Formula; Space group; Theory; Magnetization M [μB per atom]
Al3Co2Y; Imma, No. 74; r²SCAN; 0.5